DFT results

Formula & Space group & Theory & Result \\
\hline
Zn2MgSb2 & P-3m1 & r2SCAN & mean atomic volume 23.4 Å³/atom \\
Ru4Bi3YO14 & R-3m & r2SCAN & log-log slope of magnetic moment versus volume 1.35; bulk modulus under hydrostatic loading 192 GPa \\
V5TaS2 & Immm & r2SCAN & total magnetic moment per atom 0.00 μ_B/atom \\
Pt6NiZr & C2/m & r2SCAN & n(Zr 4d) per atom summed over filled states 2.9; zirconium 4d band centre (filled states only, Fermi level at zero) -3.43 eV; n(Ni 3d) per atom summed over filled states 8.7; nickel 3d band centre (filled states only, Fermi level at zero) -1.92 eV; n(Pt 5d) per atom summed over filled states 9.0; platinum 5d band centre (filled states only, Fermi level at zero) -3.35 eV \\
Al2Pd4YCa & P-6m2 & r2SCAN & absorption cross section per unit volume of a small sphere in water from 400 to 700 nm 31 μm²/μm³; absorption cross section per unit volume of a small sphere in water from 700 to 1350 nm 5.1 μm²/μm³ \\
RhV & Cmmm & r2SCAN & mean Bader charge on vanadium atoms 1.06 e; mean Bader charge on rhodium atoms -1.06 e \\
CaSbS3 & Pnma & r2SCAN & interband contribution to ε2 at 0.5 eV 14; interband contribution to ε2 at 0.75 eV 15; interband contribution to ε2 at 1 eV 7.6; interband contribution to ε2 at 1.25 eV 2.7; interband contribution to ε2 at 1.5 eV 3.6; interband contribution to ε2 at 2 eV 9.7 \\
Sn3Au2Y2 & Cmcm & r2SCAN & n(Y 4d) per atom summed over filled states 2.2; yttrium 4d band centre (filled states only, Fermi level at zero) -2.46 eV; n(Au 5d) per atom summed over filled states 9.6; gold 5d band centre (filled states only, Fermi level at zero) -5.02 eV; n(Sn 5s) per atom summed over filled states 1.5; tin 5s band centre (filled states only, Fermi level at zero) -7.38 eV \\
BiY6As2Se3 & C2/m & r2SCAN+rVV10 & density of states at the Fermi energy 0.34 per eV per atom \\
TaNb(PO4)3 & R3c & r2SCAN & volumetric mass density 3.79 g/cm³ \\
SrCaC2O6 & Pmc21 & r2SCAN & zz component of the Sr electric-field-gradient tensor in its principal axis system 1.99 ×10²¹ V/m²; electric field gradient asymmetry η at the strontium nucleus 0.44; Sr quadrupolar coupling magnitude 14.7 MHz; highest Sr NQR frequency 2.41 MHz; zz component of the Ca electric-field-gradient tensor in its principal axis system -1.18 ×10²¹ V/m²; electric field gradient asymmetry η at the calcium nucleus 0.22 \\
ZnNiCoHf & F-43m & r2SCAN & mean Bader charge on hafnium atoms 1.51 e; mean Bader charge on cobalt atoms -0.61 e; mean Bader charge on nickel atoms -0.84 e; mean Bader charge on zinc atoms -0.06 e \\
Sr3Ge2B6O16 & P-1 & r2SCAN & electron effective mass at 10° from the normal to the bc plane 0.59 mₑ; electron mass 5° off the c-axis 0.63 mₑ; effective electron mass at 6° to the b* axis 0.71 mₑ \\
Mn4ZrCaSi4 & P4/mmm & r2SCAN & first-neighbor distance r(Si–Si) 2.34 Å; Mn–Si nearest-neighbor distance 2.36 Å; Zr–Si nearest-neighbor distance 2.94 Å; Ca–Si nearest-neighbor distance 2.98 Å \\
CuPd9Co2 & P4/mmm & r2SCAN & mean Bader charge on cobalt atoms 0.61 e; mean Bader charge on palladium atoms -0.17 e; mean Bader charge on copper atoms 0.29 e \\
SnMnSbO6 & C2/c & HSE06 & calculated minimum direct band gap 2.34 eV; calculated band-gap energy (incl. SOC) 2.22 eV \\